We ran PET-OMat-S (machine-learned potential) on Hf₄PtPd [No. 123] and found that its single-crystal elastic constant C44 is 63.40 GPa and its Poisson's ratio from the Hill-averaged bulk and shear moduli is 0.347.

When the (100) surface of KLiS [No. 129] (4.3 Å slab) is calculated with r2SCAN+rVV10, the ionization potential (IP) is 3.23 eV.

When a Ge_Pb center in a sheet of PbFAt (1 in every 8 substituted) is calculated with r²SCAN, the substitution energy is 1.75 eV.

We ran r²SCAN on a La_Y center in YCuSi [No. 194] (1 in every 8 substituted) and found that its substitution energy is 0.39 eV.